crystal, system, method, remark, shortest bond from adsorbate Cl to surface Al [Å], shortest bond from adsorbate O to surface Al [Å], shortest bond from adsorbate Mo to surface O [Å], largest Δd(Mo-Cl) on adsorption [Å], largest Δd(Mo-O) on adsorption [Å]
MoOCl4 adsorbed on bare α-Al2O3(0001), "coverage 0.73 per nm², intact", r²SCAN+rVV10, "partly dissociated, with a bond stretched by over 18%; a bond of the surface opens", 2.19, 1.93, 1.79, 0.559, 0.073